{"compound": "tetragonal Zn₂SnSe₄", "space_group": "No. 82", "system": "lead replacing tin, on 1 of 5 sublattice sites", "method": "r²SCAN", "cell parameter a [Å]": 5.640, "unit-cell edge length c [Å]": 11.35, "mean distance between the dopant and its 4 nearest neighbours [Å]": 2.656, "per-atom volume change ΔV/V0 [%]": 0.565}
{"compound": "Hg2CuTi-type CrFe₂Ga", "method": "r²SCAN", "cell parameter a [Å]": 5.862, "mass per unit volume [g/cc]": 7.697, "mean nearest-neighbour (NN) spacing [Å]": 2.538, "mean interatomic distance between gallium and its 8 nearest neighbouring atoms [Å]": 2.538}